When In7Al28As12S2Sb21 (space group P1) (close pair) is calculated with rev-vdW-DF2 (remark: doubtful: it includes the strain energy of another functional's geometry), the energy change ΔE on forming the pair from isolated defects is -0.105 eV. When a neutral S-on-Te antisite defect (site 3 of 4) in Sn3Ge4S3Te4 (space group Cm) (42-atom simulation cell) is calculated with rSCAN, the theoretical widest band gap in the vicinity of the Fermi level is 0.510 eV and the theoretical energy separation between the highest filled and lowest empty states is 0.510 eV.